DFT results

Crystal & System & Functional & Remark & Energy barrier for migration along [0 0 1] [eV] & Upper-bound estimate of the three-dimensional migration energy barrier [eV] \\
\hline
α-quartz germanium oxide & interstitial W diffusion, +2 charge state & r2SCAN meta-GGA & r2SCAN's barrier changed by +0.51 eV from the smaller supercell to the larger, so it may not be converged in the cell's size; In r2SCAN a form with the displaced host atom further from the guest, or the host further rearranged, lies up to 0.1 eV below the lowest compact form & 1.77 & 2.35 \\